crystal	symmetry	functional	mean interband ε2 from 800 to 2500 nm
La2AuGe3	Imm2	r²SCAN	26
Ta2BP	No. 194	r²SCAN	33
Sc4AsTeSe2	P2/m	r²SCAN	11
intermetallic La2IrAg	No. 11	r²SCAN	29
Ni2PdPt	Cmmm	r²SCAN	51
magnesium nickel silicide Mg3Ni2Si4	No. 12	r²SCAN	30
Ni4CBi2	I4/mmm	r²SCAN	38
intermetallic Ca2IrGa	No. 160	r²SCAN+rVV10	27
calcium zirconium nitride CaZr2N3	No. 71	r²SCAN	6.6
Sr3Pt2Si4	C2/m	r²SCAN	19
intermetallic SrMgPt2Zn	No. 119	r²SCAN	26
intermetallic RhIn6Bi2	No. 189	r²SCAN+rVV10	65
YbAgBi	P63mc	r²SCAN+rVV10	14
lanthanum copper antimonide LaCu2Sb2	No. 63	r²SCAN	24
Y3Pd8Zn	R3m	r²SCAN	42
Zr2RuPt5	Pbam	r²SCAN	27
intermetallic CuAu8In2	No. 71	r²SCAN	32
Sc4NSe3	No. 65	r²SCAN	19
Hf3Zn4Ga2	C2/m	r²SCAN	21
Zr3RuRh2Ga3	P-62m	r²SCAN	36
Ta2Nb10InSn3	Pmmm	r²SCAN	42
intermetallic RhIrPd	No. 164	r²SCAN	96
intermetallic Sc2ZrRu	No. 44	r²SCAN	35
scandium hafnium zirconium phosphide ScHf2ZrP4	No. 10	r²SCAN	11
lanthanum rhodium copper silicide La3Rh2Cu2Si4	No. 71	r²SCAN	28
YNiSi3	Cmmm	r²SCAN	22
intermetallic Mg2Pd3Au3	No. 47	r²SCAN	29
intermetallic ScTa2Ru3	No. 123	r²SCAN	34
Nb4VNi4P4	I4/m	r²SCAN	42
intermetallic Mg5TiIr6	No. 71	r²SCAN	31
intermetallic Ta6Cr7	No. 166	r²SCAN	45
lanthanum ruthenium iridium silicide La2RuIr3Si4	No. 115	r²SCAN	31